Calculations on an O atom (in C6H17HfN2O; bonded to H and Hf; accepting an H bond from O) of the adsorbed product of the step O-Hf(NEtMe)3* + H2O → O-Hf(NEtMe)2(OH)* + HNEtMe (earlier: Hf(NEtMe)4 binds at O-H and loses NEtMe as HNEtMe) on hydroxylated alpha-phase Al2O3 (0001) with 15.3 × 10¹⁴ bridging OH groups per cm² (0.73 nm⁻² coverage) with r²SCAN+rVV10 (remark: the product may have lower forms) yield an O-H bond distance of 0.96 angstrom, an O-Hf bond distance of 2.05 angstrom, a H···A hydrogen-bond length (accepted from O) of 2.00 angstrom and a height along the surface normal, measured from the adsorbate-free slab's topmost heavy atom of 2.3 angstrom. Calculations on the gas-phase reaction BHBr2 → BBr + HBr with ωB97M-V yield a size of the transition state's single imaginary frequency of 584 1/cm, a d_TS(B-H), breaking bond of 1.429 angstrom, a d_TS(B-Br), breaking bond of 2.849 angstrom and a length of the forming Br-H bond in the transition state of 1.646 angstrom. With HSE06 on r²SCAN+rVV10 geometries, we obtain for BaTiO3 perovskite ((001) film, 0% epitaxial strain, R3m structure) (remark: not checked against measurements) a computed band gap of 3.86 eV. With DD-RSH-CAM, we obtain for Pt replacing In in rhombohedral ZnInGaO4 (space group R3m) (remark: this charge state isn't settled) a Pt–O nearest-neighbour bond length for charge -1 of 2.07 angstrom and a displacement of Pt from the lattice site in charge state -1 of 0.01 angstrom. With r²SCAN, we obtain for As on Si's site next to a vacancy of C in 4H-SiC (space group P63mc) (on the hexagonal site of C and the hexagonal site of Si, net spin 0 μB at charge +1 and 1 μB at charge 0) (remark: the carrier changes its orbital on the way; from an extrapolated curve; such barriers missed their lab check, and real ones can be far lower) a classical barrier to electron trapping by the defect in charge state +1, from configuration-coordinate curves of 0.08 eV. With PBE0-D3(BJ)/SMD//B3LYP-D4 with no outer waters, we obtain for the aqueous conversion of [WO(C2O4)(OH)2(H2O)] (distorted octahedral, singlet, ligand bound by 2 carboxyl O) to [WO(C2O4)(OH)2] (square pyramidal, singlet, ligand bound by 2 carboxyl O) (balanced by liquid water; ligand, in any protonation state: oxalate) (remark: not checked against measurements) a standard Gibbs free energy change at 25 °C of 18.7 kJ/mol. With rev-vdW-DF2//r²SCAN+rVV10, we obtain for SiMe3(OEt) adsorbed on bare Cu2O(111) (associative (non-dissociative) adsorption at 0.81 nm⁻²) (remark: not checked against measurements) an adsorption energy, defined as E(adsorbate/surface) − E(surface) − E(free adsorbate) of -1.05 eV. Calculations on MoO2Cl2 adsorbed on a full inhibitor layer of butylamine (bound by BuNH2 → C4H11N*; 1.7 per nm²) on amorphous Si3N4 with 4.3 NH2 and 4.3 NH per nm² (1.16 nm² cell, gas at 10 Pa) with transition-state theory on optB88-vdW//r²SCAN+rVV10 (remark: not checked against measurements; one patch of a glass that a learned potential made; the slab has a lower form; with estimated vibrations) yield a log10 of the equilibrium fractional coverage by the intact molecule at 400 °C, ignoring reactions of -0.1. Calculations on the elementary step MoO(OH)Cl2* + * → MoOCl2* + OH* on Si-terminated Mo5Si3(110) with harmonic transition-state theory on RPBE//rev-vdW-DF2 (remark: a bond is so stretched that an adsorbate may be little more than its pieces; the barrier may be far too high, as the path may not begin at the reactant's lowest pose; no saddle, as the path falls straight to the products) yield a log10 of the forward rate constant in s⁻¹ at 200 °C of 5.0, a log10 of the forward rate constant in s⁻¹ at 300 °C of 6.2 and a log10 of the forward rate constant in s⁻¹ at 400 °C of 7.1. With HISS, we obtain for V_O+H+F near the interface of amorphous HfO2 on amorphous InGaZn4O7 (at a depth of 0.6 Å in amorphous InGaZn4O7 from interface 1) (remark: one site in one model; one charge is only metastable; the same calculation in HSE06 missed its lab check) an ε(+2/+1) − E_VBM, a-InGaZn4O7 of 6.29 eV. With HSE06-D3(BJ)//r²SCAN+rVV10 with a ωB97M-V cluster correction, we obtain for the reaction Ge2H6(g) → GeH3* + GeH3* (dissociative adsorption) at two bonded surface atoms (bare Si and bare Si) on otherwise H-saturated Si(110) (cell cross-section 1.25 nm² parallel to the surface) (remark: not checked against measurements) an energy of adsorption before reaction, with negative values for bound states of -0.59 eV. With r²SCAN-D4//ωB97X-D3(BJ), we obtain for the gas-phase ion-pair formation e⁻ + BCl3(NCMe) → BCl2(NCMe)⁺ + Cl⁻ + e⁻ (NCMe: acetonitrile) (remark: not checked against measurements) a thermochemical threshold at 0 K of 6.39 eV. Calculations on an isolated pair of neutral Se and Y atoms (lowest electronic state found, relative to the separate atoms) with scalar-relativistic LDA (remark: not checked against measurements) yield a pair potential V(r) at r = 1.3 Å of 47.71 eV, a pair potential V(r) at r = 1.4 Å of 30.95 eV, a pair potential V(r) at r = 1.5 Å of 19.32 eV, a pair potential V(r) at r = 1.6 Å of 10.96 eV, a pair potential V(r) at r = 1.8 Å of 0.907 eV and a pair potential V(r) at r = 2 Å of -3.751 eV. With scalar-relativistic PBE0, we obtain for a pair of neutral Ca and Nb atoms in vacuum (lowest state found, referenced to the free atoms) (remark: not checked against measurements) a pair potential V(r) at r = 2 Å of 1.370 eV, a pair potential V(r) at r = 2.2 Å of 0.112 eV and a pair potential V(r) at r = 2.4 Å of -0.563 eV. Calculations on a-In-Ga-Zn-O (In:Ga:Zn = 2:1:1) containing an H_i defect (model 7 (171 atoms/cell)) with DD-PBE0 + transition-state theory with r²SCAN prefactors (remark: a learned potential made the glass; the activation energy is too high, to judge by measurements) yield an activation energy for defect diffusion (charge +1, 100–400 °C) of 1.18 eV and a base-10 logarithm of the diffusivity prefactor D_0 in cm²/s in the +1 charge state, 100–400 °C of -0.9. With r²SCAN, we obtain for Be-doped GaN (P63mc, 2.78% of Ga sites substituted, 1.2×10²¹ cm⁻³) (neutral dopants in a periodic supercell, undoped r2SCAN lattice parameters, without SOC) (remark: the same calculation in HSE06 missed its lab check) an energy upshift ΔE of the fundamental absorption edge of 0.286 eV, an optical effective mass of the valence-band holes of 1.48 m0 and a plasma energy E_p without background dielectric screening of 1.07 eV. With ωB97M-V//ωB97X-D3(BJ), we obtain for the gas-phase dissociation SiEtF3⁻ → SiF3⁻ + C2H5 (remark: not checked against measurements; the ion is at best metastable; a dipole-bound anion wouldn't show in this basis) a dissociation energy D_0 of 0.76 eV. Calculations on cubic Cu (space group Fm-3m) (uniaxial tension along [100] superimposed on a constant hydrostatic tensile stress of 2 GPa, other stress components relaxed, stress and strain relative to the hydrostatic state) with RPBE yield a true stress in tension at 1% strain of 0.67 GPa, a true stress in tension at 2.5% strain of 1.78 GPa, a true stress in tension at 5% strain of 3.78 GPa, a true stress in tension at 7.5% strain of 5.92 GPa and a true stress in tension at 10% strain of 8.05 GPa. With r²SCAN ΔSCF, we obtain for an N atom (bonded to 1 N at 1.34 Å and 3 Ti at 1.94 to 2.01 Å; 2.6 Å from the defect's centre; 0.3 Å into the electrode from the electrode's outer plane) at interstitial F (2.3 Å into the electrode from the electrode's outer plane) in a stack of TiN(001)/amorphous HfO2/TiN(001) with an excess of 5.2 O atoms nm⁻² (remark: atoms' shifts narrowly missed their lab check; one small model of the interface; the stack has a lower, rebuilt form; includes a wider rearrangement of the stack; atoms move off their sites; a lower structure may be missing) a N 1s XPS peak position in binding energy (E_F = 0, calibrated to one measured peak) of 397.40 eV and a N 1s BE shift vs. the mean BE inside the defect-free electrode of 0.11 eV. Calculations on B on Y's site in YAl3N4 (space group Cm) (an ordered alloy, with the pure elements as reservoirs) with r²SCAN with HSE06 band edges (remark: not checked against measurements) yield a defect formation energy at mid-gap of 0.91 eV and a stable charge state q at midgap E_F of 0.00 e. Calculations on NbO(OH)3(H2O)2 + C2H5NO2 = NbO(C2H4NO2)(OH)2(H2O) + 2 H2O (aqueous) (ligand, in any protonation state: glycinate) with r²SCAN-D4/SMD//B3LYP-D4 with no outer waters (remark: not checked against measurements, and ωB97M-V/SMD's mean absolute error on binding constants is 8.1 log units) yield a common logarithm of the reaction equilibrium constant at 25 °C of 5.6. With HSE06, we obtain for near-interfacial V_O defect containing 2 added H atoms, a-Al2O3 on a-InGaZnO4 (at a depth of 5.1 Å in amorphous Al2O3 from interface 1) (remark: one site in one model; the passivant doesn't stay bonded at the defect; this method missed its lab check) an ε(+4/+2) − E_VBM, a-InGaZnO4 of 2.19 eV. Calculations on a surface Al atom (bonded to 8 Al, and to Si of the adsorbate; level with the adsorbate-free surface's top heavy atom) beside the adsorbed product of the step SiMe3* → SiMe2* + Me* (earlier: SiMe3(NMe2) dissociates at its bond to NMe2) on bare Al(111) (coverage 0.91 per nm²) with PBEsol ΔSCF on r²SCAN+rVV10 geometries (remark: its lab check passed, but had no case like this; the product may have lower forms) yield a BE(Al 2p3/2) relative to the Fermi edge with single-line experimental calibration of 72.70 eV and an aluminum 2p3/2 core-electron binding energy shift (ΔCEBE) from the same level in the substrate of 0.06 eV. With r²SCAN+rVV10//rev-vdW-DF2, we obtain for *PFO → *PF + *O over Ru(0001) (remark: not checked against measurements) an energy of reaction with all species adsorbed separately of -0.73 eV. Calculations on an O atom (bonded to 4 Zn; 2.86 Å from the defect) at interstitial H (charge -1; as H on metal; nearest metals Zn at 1.7 Å, Zn at 1.8 Å, In at 2.7 Å, Zn at 2.7 Å and Zn at 2.9 Å) in In-Zn-O in the amorphous phase (In:Zn at. ratio 1:3) with HSE06 on r²SCAN geometries (remark: such values missed their lab check; a learned potential made the glass; usually not the lowest form at this charge; the sign means little, as η is near 1) yield a NQCC C_Q for ¹⁷O of 2.26 MHz. Calculations on one H2O molecule in porous organosilicate glass (SiCOH) with two methyl groups to three Si (modelled as Si27C18O45H54) with r²SCAN on r²SCAN+rVV10 geometries (remark: not checked against measurements; the glass is a bond-switching model) yield an insertion energy at the most favorable site (from the gas phase, negative when bound, median across 5 cells) of -0.36 eV. With harmonic transition-state theory on RPBE//rev-vdW-DF2, we obtain for the reaction Hdmap* → dmap* + H* on Ni/Si-terminated NiSi(111) (Hdmap: 1-dimethylamino-2-propanol, dmap: 1-dimethylamino-2-propoxide) a log10 of the forward rate constant in s⁻¹ at 200 °C of 6.4, a log10 of the forward rate constant in s⁻¹ at 300 °C of 7.3, a log10 of the forward rate constant in s⁻¹ at 400 °C of 7.9, a base-10 logarithm of the per-site reverse rate constant in s⁻¹ at 300 °C and unit coverages of -3.1 and a log10 of the probability of reaction per surface impingement from the gas at 300 °C of -11.3. With r²SCAN+rVV10, we obtain for N-substituted o-HfO2 (Pca2₁, polar) with N on 3.12% of anion sites and compensating vacancies on 1.56% of O sites ((111) film, ε_biaxial = 0%, Hf32O61N2 per cell) a volume per cation of 33.26 Å^3, an average polar distortion amplitude per anion, measured from the fluorite positions of 0.273 angstrom and a mean in-plane stress (tensile positive) of 0.5 GPa. With ωB97M-V//ωB97X-D3(BJ), we obtain for gaseous PtF3 (name: platinum trifluoride) a Pt 5d component of the MO emptied upon vertical ionization of 56 %, a F 2p component of the MO emptied upon vertical ionization of 43 % and an rms radius of the orbital vacated by ionization without geometry relaxation of 1.4 angstrom. With PBEsol, we obtain for Ru self-diffusion along the coincidence interface of Ru(0001) with N-terminated wurtzite AlN(000-1) (surface cell ratio 4:3, misorientation 30°, ε1 = 0.5% and ε2 = 0.5% in AlN) (remark: the same calculation in r2SCAN missed its lab check; an idealized interface) a Ru vacancy migration energy along [2-1-10] of 1.99 eV, a Ru vacancy migration energy along [01-10] of 1.99 eV, an energy barrier for migration of ruthenium self-interstitials parallel to [2-1-10] of 0.67 eV and an energy barrier for migration of ruthenium self-interstitials parallel to [01-10] of 0.67 eV. Calculations on gaseous Ir(iPr-amd)(CO) (name: carbonyl(N,N'-diisopropylacetamidinato)iridium) with ωB97M-V//ωB97X-D3(BJ) yield an Ir 5d component of the MO emptied upon vertical ionization of 59 %, a N 2p component of the MO emptied upon vertical ionization of 34 %, a C 2p component of the MO emptied upon vertical ionization of 4 % and an rms radius of the orbital vacated by ionization without geometry relaxation of 1.7 angstrom. Calculations on oxygen interstitial in an amorphous Al2O3 capacitor stack with Mo(110) electrodes (8.8 Å from the outermost electrode plane at interface 1, in a-Al2O3, 8.9×10¹³ cm⁻²) with HSE06 (remark: one site in one model; includes another atom's leaving its site; includes a wider rearrangement of the stack; a lone defect's would differ; only one void was searched; not checked against measurements) yield a formation energy with E_F at the electrode Fermi level, relative to O2 molecules of -3.86 eV.